Within DFT-HSE06, a near-interface arsenic vacancy at the Al₂O₃/In₀.₅Ga₀.₅As(001) interface with cation termination ((2 Ga, 2 In)-coordinated site in In₀.₅Ga₀.₅As, d = 7.9 Å from interface 2, lower cation-terminated (001) face in contact with Al₂O₃) (remark: one site in one model; one charge is only metastable; this method missed its lab check; includes rebonding) is found to have a position of the vertical 0 → -1 level above the top of the valence band of In₀.₅Ga₀.₅As of 1.03 eV, a reorganisation energy released in charge state -1 after vertical charge transition from 0 of 0.38 eV, a position of the vertical -1 → 0 level above the top of the valence band of In₀.₅Ga₀.₅As of 0.37 eV, a reorganisation energy released in charge state 0 after vertical charge transition from -1 of 0.28 eV and an offset ΔQ of the potential energy minima in the configuration coordinate diagram, 0/-1 of 6.2 amu^½ Å.